First-principles data

the aqueous cleavage of the Ga-N bond of Ga(OH)2(H2O)-NHGa(OH)2(H2O) (a cluster model of GaN) by H2O2 (keeping its O-O bond) (3 additional explicit waters, etchant concentration 1 mol/L, via initial coordination of the entering group to the metal) was studied in r2SCAN-D4/SMD//B3LYP-D4 (remark: this method missed its lab check; the change with temperature is unreliable; the metal has fewer neighbors than in many solids, so may react far more easily than its film; the metal may hold too few waters; ωB97M-V's barriers on metals are below measured ones; forms with a further bridge, which can be much lower, were left out), where its log10 of the per-bond transition state theory rate in s⁻¹ at 80 °C in 1 M etchant equals 2.6.